Si(100)-(2×1) with the dangling bond of each dimer atom saturated by H, band of the rock of CH3 bonded to C (mixed with the rock of CH2 bonded to two C; rock of CH2 bonded to C and Si; one mode per cell) at the reacting site after the step Si-H* + Si(nPr)(OMe)3 → Si-Si(nPr)(OMe)2* + MeOH, 1.2 nm² cell; PBEsol (remark: not checked against measurements; the product may have lower forms); infrared intensity (per cell, field normal to the surface): 8.2 km/mol
α-cristobalite SiO2(101) surface with 4.9 single silanol groups per nm², band of the rock of CH3 bonded to C (mixed with the twist of CH2 bonded to C and Mo; the higher in wavenumber of 2 such; one mode per cell) at the reacting site after the step O-MoCl4* + AlEt3 → O-MoEtCl3* + AlEt2Cl (earlier: MoCl5 binds at O-H and loses Cl as HCl), 1.6 nm² cell; r2SCAN+rVV10 (remark: not checked against measurements; the product may have lower forms); infrared intensity (per cell, field normal to the surface): 0.0 km/mol
amorphous InGaZnO4 with 6.9 OH per nm², band of the O-H stretch of OH bonded to Ga and In (one mode per cell) at the reacting site before the step O-H* + O-AlMe2* → (O)2AlMe* + CH4 (earlier: AlMe3 monomer binds at O-H and loses Me as CH4), 1.2 nm² cell; PBEsol (remark: not checked against measurements; one small patch, and a learned potential made the glass); infrared intensity (per cell, field normal to the surface): 25 km/mol
hydroxylated (-111)-oriented monoclinic HfO2 surface with 2.3 × 10¹⁴ terminal and 2.3 × 10¹⁴ bridging OH per cm², band of the bend of CH bonded to two C and Ru (mixed with the C-C stretch of CH bonded to two C and Ru; the 2nd highest in wavenumber of 4 such; 2 modes per cell) at the reacting site after the step O-H* + Ru(EtCp)(dmpd) → O-Ru(EtCp)* + Hdmpd (dmpd = 2,4-dimethylpentadienyl), 1.3 nm² cell; rev-vdW-DF2 (remark: not checked against measurements; the product may have lower forms); infrared intensity (per cell, field normal to the surface): 0.2 km/mol
clean (0001) face of α-phase Al2O3, band of the antisymmetric Al-O stretch of O bonded to three Al and Hf (mixed with the symmetric Hf-O stretch of O bonded to three Al and Hf; Al-O stretch of O bonded to three Al and Hf; one mode per cell) at the reacting site after the step HfCl4 → HfCl3* + Cl*, 1.4 nm² cell; r2SCAN+rVV10 (remark: not checked against measurements; other bonds also changed, which the equation doesn't show; the product may have lower forms); infrared intensity (per cell, field normal to the surface): 40 km/mol
bare Ir(111), band of the rock of CH3 bonded to Pt (6 modes per cell) at the reacting site after the step Pt(MeCp)Me3 → C9H15Pt* + H* (Pt(MeCp)Me3 dissociates at a C-H bond of the ring's methyl), 1.0 nm² cell; PBEsol (remark: not checked against measurements; the product may have lower forms); infrared intensity (per cell, field normal to the surface): 17 km/mol
β-phase Si3N4 (0001) surface with areal densities of 6.0 NH2/nm² and 6.0 NH/nm², band of the antisymmetric Si-N stretch of N bonded to two C and Si (mixed with the symmetric N-C stretch of CH3 bonded to N; one mode per cell) at the reacting site after the step N-H* + SiMe2(NMe2)2 → N-SiMe(NMe2)2* + CH4, 1.5 nm² cell; r2SCAN+rVV10 (remark: not checked against measurements; the product may have lower forms); infrared intensity (per cell, field normal to the surface): 0.4 km/mol
clean Ru(0001), band of the symmetric Ru-C stretch of CH3 bonded to three Ru (one mode per cell) at the reacting site before the step Me* → CH2* + H* (earlier: Me is adsorbed alone), 1.0 nm² cell; rev-vdW-DF2 (remark: not checked against measurements); infrared intensity (per cell, field normal to the surface): 0.2 km/mol